First-principles data

When Zr substituting for Hf in HfO2 (space group Pca21) (12.5% Zr) is calculated with DFT-PBE, the computed widest gap near the Fermi level is 4.181 eV and the computed gap between filled and empty levels is 4.181 eV. In the lab, undoped HfO2 (monoclinic, P21/c) shows a band gap of 6.0 eV (approximate).

We ran DFT-PBE on the (0001) surface plane of hcp Pb (8.8 Å thick film) and found that its work function is 4.0 eV. Experimentally, Pb (Fm-3m) has a work function of 4.14 eV (photoelectric).

We ran DFT-PBE on Cd2 Hg1 Se4 Zn1 (space group #7) and found that its density is 5.922 g/cm³, its mean distance to the nearest neighbour is 2.583 Å, its lattice constant a is 7.458 Å, its lattice constant b is 8.630 Å, its lattice constant c is 7.444 Å and its β of the conventional cell is 109.3 °.

When ordered Cu3Sn0.5Ge0.5 (space group #25) is calculated with DFT-PBE, the density of states within about 0.4 eV of the Fermi level is 0.266 states/eV per atom.

We ran revPBE on neutral H in an interstitial position in Ge1 Hf1 O8 Si2 (space group #25) (24-atom host supercell) and found that its computed widest gap near the Fermi level is 2.741 eV and its computed gap between filled and empty levels is 0.000 eV.

When Ir1 Ru3 (space group #44) is calculated with DFT-PBEsol, the density is 15.24 g/cm³, the mean distance to the nearest neighbour is 2.642 Å, the lattice constant a is 2.701 Å, the lattice constant b is 8.547 Å, the lattice constant c is 4.677 Å and the mean distance from Ru to its 12 nearest neighbours is 2.673 Å.

When the (110) surface plane of Cs1 Hg1 Se3 Y1 (space group #63) (4.1 Å thick film) is calculated with DFT-r2SCAN, the computed smallest direct gap is 2.340 eV. Measurements on bulk Cs1 Hg1 Se3 Y1 (orthorhombic, Cmcm) find a band gap of 2.54 eV (single crystal, (001) face, measured on (001) crystal face).

We ran DFT-PBE on a Te-for-P substitution (site 2 of 3) in ordered AlP0.75As0.25 (space group #160) (sublattice concentration 1/12) (remark: doubtful: the moment doesn't fit the electron count, so bands are partly filled on this k-mesh) and found that its computed widest gap near the Fermi level is 0.793 eV and its computed gap between filled and empty levels is 0.000 eV.

We ran DFT-PBE on a neutral Sn interstitial in ordered Sn0.125Si0.375Ge0.5 (space group #38) (pure-element reservoirs, 32-atom supercell) (remark: doubtful: it includes the strain energy of another functional's geometry) and found that its formation energy is 3.4 eV.

When the (001) surface of Nb2MoSi6 (space group C222) (19.6 Å film) is calculated with DFT-PBEsol, the work function is 4.0 eV.

We ran WC on the (100) surface of rutile WO2 (space group P42/mnm) (12.5 Å film) (remark: doubtful: it includes the strain energy of another functional's geometry) and found that its surface energy is 1.7 J/m2.

We ran DFT-PBE on a (11-20) film of CaAlSi (about 10 Å thick (on the ordered crystal's own axes)) and found that its lattice constant a is 4.377 Å, its lattice constant b is 7.298 Å, its mean distance to the nearest neighbour is 2.696 Å and its height between the outermost atoms is 8.844 Å.

When the (11-20) surface plane of Ag1 Cu2 Sn1 (space group #187) (6.1 Å thick film) is calculated with DFT-PBEsol (remark: doubtful: the cells may differ in a second way, such as a distortion that only some of them made, so their differences needn't come from the stated change), the surface energy is 1.0 J/m2.

When the (010) surface of orthorhombic TiNiSi (space group Pnma) (5.4 Å film) is calculated with DFT-PBEsol, the surface energy is 2.8 J/m2.

When a neutral Bi-on-Tl antisite defect in Bi1 Se2 Tl1 (space group #166) (28-atom host supercell) is calculated with DFT-PBEsol, the mean outward shift of the defect site's first shell of neighbours is -0.171 Å and the largest shift of a host atom is 0.182 Å.

When the (100) surface plane of Au1 Cu1 Hf2 Zr2 (space group #12) (16.9 Å thick film) is calculated with DFT-PBEsol, the work function is 3.9 eV.